First-principles data

When Ba2PdCuP2 (No. 187) is calculated with DFT (PBEsol) (remark: doubtful), the density of states within about 0.4 eV of the Fermi energy is 0.343 states/eV per atom.